Computed values

PBEsol+D3(BJ) gives monoclinic gallium sesquioxide (remark: doubtful: it includes the strain energy of another functional's geometry) an enthalpy of formation of -1.99 eV per atom. In experiments on it, the formation enthalpy is -1079.5 kJ/mol. MACE-MPA-0 (machine-learned potential) predicts that D022 titanium trialuminide (space group I4/mmm) has an enthalpy of formation of -0.41 eV per atom. Experimentally, it has a formation enthalpy of -145.2 kJ/mol (from fcc Al and alpha-Ti).